First-principles data

r2SCAN meta-GGA run on Ar dopant at the coincident-lattice interphase boundary between Cu(111) and body-centred cubic Ta(110), preferred site, one solute per 0.78 nm², interface cell of 14:10 surface cells, relative rotation 10.2°, strain applied to Ta 3.1% and -2.7% (remark: an idealized interface, with no sites tried inside the Ta) finished: solute-to-nearest-Cu distance for the Ar solute = 2.56 Å, Bader charge of the Ar solute = -0.14 e, site volume of the Ar solute from Voronoi tessellation = 14.3 Å3